gaseous ZnMe(OtBu)⁻, doublet, anion of: (tert-butoxo)(methyl)zinc
functional: ωB97X-D3(BJ)
remark: the ion is at best metastable
E_ZPE: 4.328 eV

exit-channel complex of the gas-phase NbBr5 + AlH3 → NbHBr4 + AlH2Br ligand exchange, multiplicity: singlet
functional: ωB97X-D3(BJ)
Al–Br separation for the bond created by the reaction: 2.26 Å
Mayer bond order of the Al–Br bond formed in the reaction: 1.15

HfO2:(La,Nb) in the polar Pca2₁ phase, on 6.25% and 6.25% of cation sites respectively, (001) layer strained biaxially by +2%, random alloy modelled by a single Hf28La2Nb2O64 SQS, no domain walls, long axis as 1 and polarization direction as 3, fluorite taken as the nonpolar reference
functional: r²SCAN+rVV10
remark: not checked against measurements
elastic stiffness coefficient c44 (Voigt notation): 84 GPa
elastic stiffness coefficient c55 (Voigt notation): 62 GPa
elastic stiffness coefficient c66 (Voigt notation): 99 GPa

5-atom Al cluster on θ-TaN(0001) with a full layer of NH in the sites of the next N, putative global minimum, unreacted with the surface
functional: RPBE
remark: the same calculation in r2SCAN+rVV10 missed its lab check; rests on an intact structure that is metastable against reacting with the surface; an idealized termination
E_detach (one atom to an isolated adatom): -0.13 eV

pristine (100) face of TiN, ordered monolayer of the carboxylic acid C7H6O2 (R-COOH → RCOO* + ½ H2, R = phenyl), 2-molecule cell, 3.2 molecules/nm²
functional: rev-vdW-DF2
remark: not checked against measurements
reaction energy per molecule relative to the uncoated surface and gas-phase molecules (negative = favorable): -2.51 eV
grafting energy per unit area from the vapour onto the ungrafted surface (negative = favourable): -8.0 eV/nm²
work function of the surface without the monolayer: 3.18 eV

amorphous InGaO_x (In/Ga = 3/1), O atom (bonded to 3 In and 1 Ga; 2.38 Å from the defect) at an O vacancy holding two H (charge +2; as one H on metal and a hydroxyl; the missing O was bonded to 1 In and 2 Ga; nearest metals Ga at 1.7 Å, Ga at 2.2 Å, In at 2.4 Å, In at 3.2 Å and Ga at 3.4 Å)
functional: LAK on r²SCAN geometries
remark: such values missed their lab check; a learned potential made the glass; includes a lasting rearrangement of the glass
¹⁷O C_Q: -2.80 MHz

wurtzite CoO(0001) with 5.7 bridging OH per nm² (a model of cobalt's native oxide), reaction pyridine → C5H4N* + H* (by C-H scission), 1.40 nm² cell
functional: rev-vdW-DF2//r²SCAN+rVV10
remark: not checked against measurements; other bonds change too; this method nearly closes the oxide's gap
energy change of reaction from isolated reactants to adsorbed products: -0.85 eV

La/Nb co-doped tetragonal ZrO2 (P42/nmc) with 6.25% La and 6.25% Nb on the cation sites, in-plane lattice fixed to the polar phase's (001) plane at 0% biaxial strain, most stable orientation of this phase, one Zr28La2Nb2O64 special quasirandom structure
functional: HSE06 on r²SCAN+rVV10 geometries
remark: not checked against measurements
calculated bandgap (counting any defect levels): 4.83 eV

gas-phase dissociative electron attachment e⁻ + Rh(EtCp)(CO) → Rh(CO) + EtCp⁻
functional: B2GP-PLYP-D3(BJ)//ωB97X-D3(BJ)
remark: not checked against measurements; a ground state's spin is unsure
thermodynamic threshold (T = 0 K): 1.53 eV

B1 magnesium oxide, H_i center, q = +1, n_def = 1 × 10²⁰ cm⁻³, no scattering by free carriers
functional: PBEsol (partly with r²SCAN force constants) + T-matrix and Boltzmann transport
remark: the same calculation in r2SCAN missed its lab check on dopants that give free carriers; the defect's scattering is probably a little low
κ_lat at 300 K with defect-induced IFC changes alone (defect mass set to zero): 42.6 W/m·K

Cu(dmap)2 adsorbed on Al-terminated θ-CuAl2(001) precovered with 21.9 Cu per nm², 1.83 nm² cell, dmap: 1-dimethylamino-2-propoxide
functional: r²SCAN+rVV10//rev-vdW-DF2
remark: the same calculation in rev-vdW-DF2 missed its lab check on clean surfaces; the surface itself rearranges; a bond is so stretched that an adsorbate may be little more than its pieces; the layer has a lower arrangement that the search missed; the layer is metastable
energy of adsorption (negative = exothermic): -4.79 eV

bare, unpassivated (110) RuAl, C atom (bonded to 3 H and Si; one of 2 alike) of intact adsorbed SiMe2(NMe2)2, areal coverage of 1.00 per square nanometer
functional: RPBE ΔSCF on r²SCAN+rVV10 geometries
remark: its lab check passed, but had no case like this; the hole is probably overscreened in this small cell
binding energy Eb of the carbon 1s level with respect to the Fermi energy after calibration to one experimental line: 284.53 eV

SiH2(NEt2)2 adsorbed on β-Si3N4(0001) with 6.0 NH2 and 6.0 NH per nm², non-dissociative adsorption, θ = 0.67 nm⁻²
functional: RPBE-D3//r²SCAN+rVV10
remark: not checked against measurements
adsorption energy, defined as E(adsorbate/surface) − E(surface) − E(free adsorbate): -0.75 eV

amorphous InZnO_x (In/Zn = 1/3), Zn atom (bonded to 4 O; 2.67 Å from the defect) at interstitial H (charge -1; as a hydroxyl; nearest metals Zn at 2.3 Å, Zn at 2.3 Å, Zn at 2.4 Å, Zn at 2.5 Å and Zn at 2.7 Å)
functional: r²SCAN
remark: such values missed their lab check; a learned potential made the glass; it may ionize in a larger cell; metals trap two of the electrons, and in HSE06 such forms are almost never as stable as charge +1; includes a lasting rearrangement of the glass
electric quadrupole interaction constant C_Q(⁶⁷Zn): 21.4 MHz
EFG asymmetry parameter η: 0.55

O vacancy near the interface between monoclinic HfO2(001) and amorphous SiO2, HfO2 on top, 2.0 Å into the amorphous SiO2 from interface 1, at a site bonded to 2 Si, Fermi level at the VBM of monoclinic HfO2, against O2 molecules
functional: r²SCAN
remark: one site in one model; not checked against measurements
formation energy, charge state +2: -1.08 eV
formation energy, charge state +1: 2.35 eV

gaseous IrF3Cl, name: chlorotrifluoroiridium
functional: ωB97X-D3(BJ)
Ir partial atomic charge (Hirshfeld): 0.60 e
least positive Hirshfeld charge at a single F center: -0.19 e
most positive fluorine Hirshfeld atomic charge: -0.18 e
Cl partial atomic charge (Hirshfeld): -0.05 e
Ir Hirshfeld spin population: 2.06
minimum Hirshfeld spin population on any F atom: 0.20

bare (111) slab of bixbyite-phase In2O3, surface O atom (bonded to 3 In, and to Si of the adsorbate; 0.1 Å above the adsorbate-free surface's top heavy atom) beside the adsorbed product of the step SiMe3(NMe2) → SiMe3* + NMe2*, areal coverage of 0.56 per square nanometer
functional: r²SCAN+rVV10
remark: the product may have lower forms
shortest O–In bond length: 2.25 Å
longest O–In bond length: 2.43 Å
bond length between surface O and adsorbate Si: 1.68 Å

TiOI + I⁻ channel of DEA to gaseous TiOI2
functional: B2GP-PLYP-D3(BJ)//ωB97X-D3(BJ)
remark: not checked against measurements
thermodynamic threshold (T = 0 K): 0.39 eV

polar orthorhombic (Pca21) HfO2 with Cd on 6.25% of the cation sites and compensating vacancies on 3.12% of the O sites, stress-free, one quasi-random Hf30Cd2O62 cell
functional: GGA-PBEsol
remark: not checked against measurements
orientationally averaged ε∞: 5.10

B-substituted SiGe (F-43m, 3.7% B occupancy on the Ge site, 8.7×10²⁰ cm⁻³), ordered alloy, periodically repeated neutral dopants, lattice constants fixed at the undoped r2SCAN values, no SOC
functional: TASK on r²SCAN geometries
remark: not checked against measurements
no. of itinerant holes per dopant atom: 1

W(CO)6/Si(100)-p(2×2), clean surface with buckled dimers, non-dissociative adsorption, θ = 0.85 nm⁻²
functional: r²SCAN+rVV10
remark: at best metastable, as a reacted form is lower in r2SCAN+rVV10
surface deformation energy: 0.47 eV
deformation energy of the adsorbate: 2.45 eV
E_int between the deformed adsorbate and surface: -3.66 eV
ΔEc,nl on adsorption (nonlocal dispersion term): -0.46 eV

a-Ta2O5 (4.7 OH/nm²), reaction O-H* + HfCl4 → O-HfCl3* + HCl at a full inhibitor layer of aniline (bound by aniline + OH* → C6H6N* + H2O; 3.9 per nm²), less one molecule per cell,, supercell area 1.27 nm², p_gas = 10 Pa
functional: transition-state theory on HSE06-D3(BJ)//r²SCAN+rVV10
remark: not checked against measurements; one patch of a glass that a learned potential made; the slab has a lower form; with estimated vibrations
log10(r_net / s⁻¹) per site at 150 °C, competing reactions neglected: 2.1
log10(r_net / s⁻¹) per site at 250 °C, competing reactions neglected: 2.6
log10(r_net / s⁻¹) per site at 350 °C, competing reactions neglected: 2.1

diamond(111), with one H on each top C atom, band of the bend of CH bonded to three C (2 modes per cell) at the reacting site before the step C-H* + HfCl4 → C-HfCl3* + HCl, 0.9 nm² cell
functional: r²SCAN+rVV10
intensity-weighted mean harmonic frequency: 1263 cm⁻¹
harmonic wavenumber after deuteration (H → D): 1068 cm⁻¹

amorphous multicomponent oxide with In, Ga and Zn cations in a mole ratio of 1:1:4, Zn atom (neighbours O at 2.00, 2.00, 2.03 and 2.05 Å; H at 1.76 Å; nearest metal Zn at 2.99 Å; 1.76 Å from the defect) at interstitial H (charge 0; as H on metal; nearest metals Zn at 1.8 Å, Zn at 1.9 Å, Zn at 2.9 Å, Zn at 2.9 Å and Ga at 3.2 Å)
functional: LAK on r²SCAN geometries
remark: a learned potential made the glass; this form is never the stable one in HSE06
atomic s spin population ρs in the PAW sphere: -0.011 electrons
on-site p spin magnetisation within the PAW radius: -0.004 electrons
on-site d spin population (PAW sphere): 0.068 electrons

amorphous Ga2O3, Ga atom (bonded to 5 O; 3.86 Å from the defect) at interstitial H (charge +1; as a hydroxyl; nearest metals Ga at 2.3 Å, Ga at 2.4 Å, Ga at 2.4 Å, Ga at 2.8 Å and Ga at 3.0 Å)
functional: r²SCAN
remark: such values missed their lab check; a learned potential made the glass
⁷¹Ga quadrupolar coupling constant C_Q: -19.4 MHz
EFG asymmetry parameter η: 0.67

gaseous Cr(CO)5, name: pentacarbonylchromium
functional: r²SCAN-D4//ωB97X-D3(BJ)
remark: a ground state's spin is unsure
adiabatic ionization potential: 8.37 eV

gaseous MoMe6, name: hexamethylmolybdenum
functional: ωB97M-V without VV10//ωB97X-D3(BJ)
remark: not checked against measurements
electronic contribution to the mean static polarizability: 20.4 Å3

a-InGaZnO4 at a low density of 5.53 g/cm³, Ga atom (neighbours O at 1.79, 1.82, 1.88 and 1.90 Å; nearest metal In at 2.96 Å; 3.01 Å from the defect) at interstitial H (charge +1; as a hydroxyl; nearest metals In at 2.6 Å, Ga at 2.6 Å, In at 3.0 Å, Ga at 3.0 Å and Zn at 3.5 Å)
functional: LAK on r²SCAN geometries
remark: such values missed their lab check; a learned potential made the glass; includes a lasting rearrangement of the glass
⁷¹Ga quadrupolar coupling constant C_Q: 22.2 MHz
EFG asymmetry parameter η: 0.51

BaPtCd2 (Cmcm), axes a < c < b
functional: r²SCAN
a: 4.488 Å
lattice constant b: 11.255 Å
c-axis lattice parameter: 8.287 Å

La5B2N6 (C2/m), r2SCAN structure, axes b < c < a
functional: HSE06 + Boltzmann transport with a constant mean free path
remark: the same calculation in r2SCAN missed its lab check; so anisotropic that a polycrystal's value can lie far from the mean
directional mean of the ordinary Hall coefficient for ωcτ ≪ 1 at 295 K (RH < 0 for electrons): -25.5 ×10⁻¹⁰ m³/C

hydrogenated amorphous silicon carbonitride (a-SiCN:H, 39 at.% H, Si36N22C28H54 cell), reaction Si-H + CH3OH → Si-OCH3 + H2 of one molecule with one Si-H bond, at one 1.49 Å bond picked as typical, with the attacked Si bonded to 1 H, 2 N and 1 C, and the leaving H to 1 Si, at the transition state
functional: r²SCAN+rVV10
remark: the glass is a bond-switching model
ν_imag (rest of the glass frozen): 1093 cm⁻¹
Si–H distance (attacked atom to leaving atom): 1.76 Å
distance of the molecule's oxygen atom from the attacked silicon atom: 1.95 Å
O(molecule)–H(transferred) distance: 1.21 Å
distance between the leaving H and the transferred H: 1.00 Å

protolytic ligand substitution of IrF6(g) with CH3CH(CH3)OH(g) that produces Ir(CH3CH(CH3)O)F5(g) and releases HF(g)
functional: transition-state theory with Eckart tunneling on PW6B95-D3(BJ)//ωB97X-D3(BJ)
remark: the same calculation in ωB97M-V missed its lab check on rates; strong spin-orbit coupling is left out
log10 of the high-pressure-limit rate constant (cm³ molecule⁻¹ s⁻¹) at 100 °C: -25.0
log10 of the high-pressure-limit rate constant (cm³ molecule⁻¹ s⁻¹) at 200 °C: -22.5
log10 of the high-pressure-limit rate constant (cm³ molecule⁻¹ s⁻¹) at 300 °C: -20.8
log10 of the high-pressure-limit rate constant (cm³ molecule⁻¹ s⁻¹) at 400 °C: -19.6